{"formula": "Mo6SbS8", "sg": "R-3", "xc": "DFT (PBEsol)", "DOS within ~0.4 eV of E_F [states/eV per atom]": 0.388}
{"formula": "Mn2Ir2SnSi", "sg": "Pmn2_1", "case": "(001)-plane biaxial strain: +2%", "xc": "DFT (PBE)", "DOS within ~0.4 eV of E_F [states/eV per atom]": 0.500, "spin polarisation of the electronic states near the Fermi level [%]": -13.56, "largest single-site spin moment (m_max) [μ_B]": 3.639, "strain energy per atom [meV per atom]": 3.891, "mean biaxial stress (tension positive) [GPa]": 1.941}
{"formula": "CoNiSi4", "sg": "C2/m", "case": "-0.8% biaxial strain in the (001) plane", "xc": "DFT (r2SCAN)", "DOS within ~0.4 eV of E_F [states/eV per atom]": 0.164}
{"formula": "Co2PtNiGe8", "sg": "C2/m", "case": "+1.6% biaxial strain in the (001) plane, other dimensions held", "xc": "DFT (PBEsol)", "DOS within ~0.4 eV of E_F [states/eV per atom]": 0.364, "strain energy per atom [meV per atom]": 6.622, "mean biaxial stress (tension positive) [GPa]": 4.311}
{"formula": "palladium monosilicide (PdSi)", "sg": "Pmmn", "xc": "DFT (r2SCAN)", "DOS within ~0.4 eV of E_F [states/eV per atom]": 0.195}
{"formula": "MoReS3Se", "sg": "Pmm2", "xc": "optB88-vdW", "DOS within ~0.4 eV of E_F [states/eV per atom]": 0.444}
{"formula": "RhCo", "sg": "P6_3/mmc", "xc": "WC", "DOS within ~0.4 eV of E_F [states/eV per atom]": 1.347, "spin polarisation of the electronic states near the Fermi level [%]": -19.07, "largest single-site spin moment (m_max) [μ_B]": 1.840}
{"formula": "ScBAs2", "sg": "Amm2", "xc": "DFT (PBEsol)", "DOS within ~0.4 eV of E_F [states/eV per atom]": 0.254}